Formula & Space group & Theory & Result \\
\hline
La$_{3}$YBi$_{2}$ intermetallic & P$\bar{4}$m2 & r2SCAN+rVV10 & local magnetic moment on Y -0.21 μ_B \\
V$_{2}$Fe$_{3}$Ni$_{3}$ intermetallic & Pmmm & r2SCAN & local magnetic moment on V -1.59 μ_B \\
lithium actinium iridium oxide LiAc$_{2}$IrO$_{6}$ & P2$_{1}$/c & r2SCAN & local magnetic moment on Ir 0.83 μ_B \\
CoPdZn2 & P4/mmm & r2SCAN & local magnetic moment on Co 1.65 μ_B \\